Calculated properties

With scalar-relativistic r2SCAN, we obtain for an isolated pair of neutral Zn and Os atoms (lowest electronic state found, positive if the Os end is positive) a dipole moment (1.4 Å apart) of 1.41 D, a dipole moment (1.5 Å apart) of 1.01 D, a dipole moment (1.6 Å apart) of 0.62 D, a dipole moment (1.8 Å apart) of 0.78 D, a dipole moment (2 Å apart) of 0.63 D and a dipole moment (2.2 Å apart) of 0.39 D.
With PBE0-D3(BJ), we obtain for gaseous B(NH2)(NMe2)2 a dipole moment of 0.54 D, a HOMO energy of -5.71 eV, a theoretical HOMO-LUMO gap of 5.47 eV, a zero-point energy of 518.3 kJ/mol, a standard entropy at 298 K of 415 J/(mol K) and a harmonic wavenumber of the strongest infrared band of 1558 cm-1.
Calculations on gaseous Hf(CH3)I3 with ωB97X-D3(BJ) yield a dipole moment of 1.00 D.
With PBE0-D3(BJ), we obtain for gaseous [GeH2]2 a dipole moment of 0.01 D, a HOMO energy of -6.27 eV, a theoretical HOMO-LUMO gap of 3.74 eV, a zero-point energy of 75.8 kJ/mol, a standard entropy at 298 K of 293 J/(mol K) and a harmonic wavenumber of the strongest infrared band of 2136 cm-1.
With ωB97M-V without VV10//ωB97X-D3(BJ), we obtain for gaseous Cu(acac)(NCMe) (name: (acetonitrile)(acetylacetonato)copper) a dipole moment of 6.50 D.
With ωB97M-V without VV10//ωB97X-D3(BJ), we obtain for gaseous PbS2 (name: lead disulfide) a dipole moment of 0.01 D.
With scalar-relativistic r2SCAN, we obtain for an isolated pair of neutral Cr and Pd atoms (lowest electronic state found, positive if the Pd end is positive) a dipole moment (1.2 Å apart) of -0.13 D, a dipole moment (1.3 Å apart) of -0.34 D, a dipole moment (1.4 Å apart) of -0.72 D, a dipole moment (1.5 Å apart) of -0.26 D, a dipole moment (1.6 Å apart) of -0.62 D and a dipole moment (1.8 Å apart) of -0.85 D.
With PBE0-D3(BJ), we obtain for gaseous B(OtBu)3 a dipole moment of 0.00 D, a HOMO energy of -7.86 eV, a theoretical HOMO-LUMO gap of 7.63 eV, a zero-point energy of 1010.4 kJ/mol, a standard entropy at 298 K of 583 J/(mol K) and a harmonic wavenumber of the strongest infrared band of 1221 cm-1.